Simulation summary

We ran HSE06 ΔSCF on r2SCAN+rVV10 geometries on an In atom (in C2H6In; bonded to 2 C, and to 2 O of the surface) of reacted InMe3 (split into C2H6In (on O) and CH3 (on Ge)) on (OH + H)/Ge(100)-(2×1) (one pair per dimer, all OH on one side of the row) (coverage 0.78 per nm²) (remark: not checked against measurements; other products may be lower) and found that its core-level In 3d5/2 binding-energy shift (relative to In bonded to 3 C in gaseous InMe3) is -0.90 eV.
We ran r2SCAN ΔSCF on r2SCAN+rVV10 geometries on a surface In atom (bonded to 3 P, and to Cl of the adsorbate; 0.3 Å below the adsorbate-free surface's top heavy atom) beside reacted SiCl4 (split into Cl3Si (on P) and Cl (on In)) on clean (110) surface of InP (coverage 0.68 per nm²) (remark: its lab check passed, but had no case like this; other products may be lower) and found that its core-level In 3d5/2 binding-energy shift (relative to the substrate's own line) is 0.08 eV, its initial-state part of the In 3d5/2 shift (relative to the substrate's own line) is -0.22 eV and its final-state (screening) part of the In 3d5/2 shift (relative to the substrate's own line) is 0.30 eV.
We ran r2SCAN ΔSCF on r2SCAN+rVV10 geometries on a surface In atom (bonded to 5 O, and to O of the adsorbate; 1.4 Å below the adsorbate-free surface's top heavy atom; one of 2 alike) beside reacted HCOOH (split into CHO2 (on In) and H (on O)) on hydroxylated bixbyite In₂O₃(111) surface with 3.4 bridging OH groups per nm² (coverage 0.56 per nm²) (remark: other products may be lower) and found that its core-level In 3d5/2 binding-energy shift (relative to the substrate's own line) is 0.27 eV, its initial-state part of the In 3d5/2 shift (relative to the substrate's own line) is 0.15 eV and its final-state (screening) part of the In 3d5/2 shift (relative to the substrate's own line) is 0.12 eV.